According to LDA, NiAs-type MgTe (space group P63/mmc) (under 3 GPa pressure) has an enthalpy relative to the wurtzite structure of -112.0 meV/atom.